scandium trialuminide (space group Pm-3m), randomly placed interstitial F atoms, 2.9 per 100 lattice sites by DFT (PBEsol) (remark: the interstitials may not be on their most stable site) => density 3.07 g/cm³, volume change from the perfect crystal with as many sites (uncertain by 0.5 points or more) 2.1 %
titanium disilicide (space group Fddd), randomly placed Pd atoms on Ti sites, 2.9 per 100 lattice sites, or 9% of the Ti sites by DFT (PBEsol) => density 4.38 g/cm³, volume change from the perfect crystal with as many sites (uncertain by 0.5 points or more) 0.0 %
W (space group Im-3m), randomly placed Ar atoms on W sites, 6.0 per 100 lattice sites by DFT (PBEsol) => density 18.5 g/cm³, volume change from the perfect crystal with as many sites (uncertain by 0.5 points or more) 1.2 %